* C₂₂H₃₂N₂O₁₁ (#1): r2SCAN+rVV10 shifted to the HSE06 gap refractive index at long wavelengths 1.65, electronic permittivity 2.72, refractive index at 589 nm 1.68, birefringence at long wavelengths 0.086, birefringence at 589 nm 0.099, Abbe number 35
* Pb₂TcF₈ (#12): r2SCAN shifted to the HSE06 gap refractive index at long wavelengths 1.69, electronic permittivity 2.87, refractive index at 589 nm 1.72, birefringence at long wavelengths 0.035, birefringence at 589 nm 0.036, Abbe number 41
* C10H3Br2Cl2IN2 (P1): r2SCAN+rVV10 shifted to the HSE06 gap refractive index at long wavelengths 1.89, electronic permittivity 3.59, refractive index at 589 nm 1.96, birefringence at long wavelengths 0.139, birefringence at 589 nm 0.156, Abbe number 20
* Na₂Fe(CO₃)(PO₄) (#11): r2SCAN+U shifted to the HSE06 gap refractive index at long wavelengths 1.64, electronic permittivity 2.70, refractive index at 589 nm 1.68, birefringence at long wavelengths 0.119, birefringence at 589 nm 0.135, Abbe number 25
* Ba2TbSbO6 (Fm-3m): r2SCAN shifted to the HSE06 gap (remark: 4f levels left out) refractive index at long wavelengths 1.93, electronic permittivity 3.74, refractive index at 589 nm 1.96, Abbe number 46, onset of direct absorption at 1 per μm 6.22 eV, computed onset above band gap 0.55 eV
* V3O7 (C2/c): r2SCAN+U shifted to the HSE06 gap refractive index at long wavelengths 2.26, electronic permittivity 5.12, refractive index at 589 nm 2.37, birefringence at long wavelengths 0.084, birefringence at 589 nm 0.094, onset of direct absorption at 1 per μm 2.80 eV
* NaCrTi₂O₆ (#15): r2SCAN+U shifted to the HSE06 gap refractive index at long wavelengths 2.01, electronic permittivity 4.02, refractive index at 589 nm 2.06, birefringence at long wavelengths 0.050, birefringence at 589 nm 0.056, Abbe number 26
* RbGdSe₂ (#194): r2SCAN+rVV10 shifted to the HSE06 gap refractive index at long wavelengths 2.29, electronic permittivity 5.22, refractive index at 589 nm 2.44, birefringence at long wavelengths 0.112, birefringence at 589 nm 0.161, Abbe number 9.9
* TlCdIBr₂ (#11): r2SCAN shifted to the HSE06 gap + SOC refractive index at long wavelengths 2.14, electronic permittivity 4.58, refractive index at 589 nm 2.25, birefringence at long wavelengths 0.059, birefringence at 589 nm 0.072, Abbe number 14
* Na2LaBiSe4 (P2/m): r2SCAN shifted to the HSE06 gap + SOC refractive index at long wavelengths 2.82, electronic permittivity 7.93, refractive index at 589 nm 3.50, birefringence at long wavelengths 0.242, birefringence at 589 nm 0.580, onset of direct absorption at 1 per μm 2.07 eV
* C₁₂H₁₁NO₃S₂ (#2): r2SCAN+rVV10 shifted to the HSE06 gap refractive index at long wavelengths 2.07, electronic permittivity 4.28, refractive index at 589 nm 2.51, birefringence at long wavelengths 0.657, birefringence at 589 nm 1.139, onset of direct absorption at 1 per μm 1.87 eV
* andalusite-type Al₂GeO₅: r2SCAN shifted to the HSE06 gap refractive index at long wavelengths 1.65, electronic permittivity 2.74, refractive index at 589 nm 1.67, birefringence at long wavelengths 0.011, birefringence at 589 nm 0.012, Abbe number 68
* CsSbCl₄F₂ (#84): r2SCAN+rVV10 shifted to the HSE06 gap refractive index at long wavelengths 1.58, electronic permittivity 2.49, refractive index at 589 nm 1.60, birefringence at long wavelengths 0.054, birefringence at 589 nm 0.060, Abbe number 34
* Ca3BiN (P63/mmc): r2SCAN shifted to the HSE06 gap + SOC refractive index at long wavelengths 3.15, electronic permittivity 9.90, refractive index at 589 nm 3.52, birefringence at long wavelengths 0.335, birefringence at 589 nm 0.253, onset of direct absorption at 1 per μm 0.90 eV
* LiMnSc₄S₈ (#8): r2SCAN shifted to the HSE06 gap refractive index at long wavelengths 2.68, electronic permittivity 7.19, refractive index at 589 nm 2.64, birefringence at long wavelengths 0.229, birefringence at 589 nm 0.444, onset of direct absorption at 1 per μm 1.19 eV
* Ac₃CuAl₂O₉ (#164): r2SCAN shifted to the HSE06 gap refractive index at long wavelengths 2.25, electronic permittivity 5.06, refractive index at 589 nm 2.50, birefringence at long wavelengths 0.064, birefringence at 589 nm 0.152, onset of direct absorption at 1 per μm 2.41 eV
* Rb2CdPaSe4 (P2/m): r2SCAN+rVV10 shifted to the HSE06 gap refractive index at long wavelengths 2.24, electronic permittivity 5.00, refractive index at 589 nm 2.36, birefringence at long wavelengths 0.134, birefringence at 589 nm 0.187, onset of direct absorption at 1 per μm 2.31 eV
* C₂₄H₂₄CoN₆O₄ (#2): r2SCAN+rVV10 shifted to the HSE06 gap refractive index at long wavelengths 1.73, electronic permittivity 2.99, refractive index at 589 nm 1.76, birefringence at long wavelengths 0.221, birefringence at 589 nm 0.237, Abbe number 35
* Fr2TeCl4 (I4/mmm): r2SCAN+rVV10 shifted to the HSE06 gap refractive index at long wavelengths 1.82, electronic permittivity 3.32, refractive index at 589 nm 1.88, birefringence at long wavelengths 0.267, birefringence at 589 nm 0.313, Abbe number 20
* GaZrSbO₆ (#102): r2SCAN shifted to the HSE06 gap refractive index at long wavelengths 1.98, electronic permittivity 3.92, refractive index at 589 nm 2.02, birefringence at long wavelengths 0.104, birefringence at 589 nm 0.108, Abbe number 40
* Rb₂LiNbS₄ (#2): r2SCAN+rVV10 shifted to the HSE06 gap refractive index at long wavelengths 2.12, electronic permittivity 4.49, refractive index at 589 nm 2.25, birefringence at long wavelengths 0.047, birefringence at 589 nm 0.053, Abbe number 10
* Rb₃ScPu₂S₆ (#12): r2SCAN+rVV10 shifted to the HSE06 gap refractive index at long wavelengths 2.18, electronic permittivity 4.77, refractive index at 589 nm 2.31, birefringence at long wavelengths 0.199, birefringence at 589 nm 0.294, onset of direct absorption at 1 per μm 2.53 eV
* Ra₃In₄O₉ (#166): r2SCAN shifted to the HSE06 gap refractive index at long wavelengths 2.04, electronic permittivity 4.18, refractive index at 589 nm 2.11, birefringence at long wavelengths 0.069, birefringence at 589 nm 0.070, Abbe number 20
* C₅H₁₁Cl₂O₃V (#2): r2SCAN+rVV10 shifted to the HSE06 gap refractive index at long wavelengths 1.79, electronic permittivity 3.22, refractive index at 589 nm 1.85, birefringence at long wavelengths 0.104, birefringence at 589 nm 0.132, Abbe number 20